First-principles data

formula  space group  system  functional  ionization potential [eV]
CsNa2P  Pmmn  (011) surface  DFT-r2SCAN  2.1
Li2ZrN2 (lithium zirconium nitride)  P-3m1  (0001)-oriented surface  DFT-r2SCAN  2.4